DFT results

crystal; case; functional; remark; net atomic charge on the attacked Na (Bader) [e]; Bader charge of the leaving oxygen [e]; Bader effective charge of the N atom originating from the molecule [e]; net Bader charge on the transferring H [e]
glassy Na2Si2O5; reaction Na-O + NH3 → Na-NH2 + H-O of one molecule with one Na-O bond, one 2.24 Å bond taken as typical, Na (attacked, 5 O neighbours) and O (leaving, 1 Si and 3 Na neighbours at 86°, 116° and 120° to the bond), once reacted; r2SCAN+rVV10; "a learned potential made the glass; other bonds change too; the attacked bond doesn't fully break"; 0.87; -1.55; -1.47; 0.64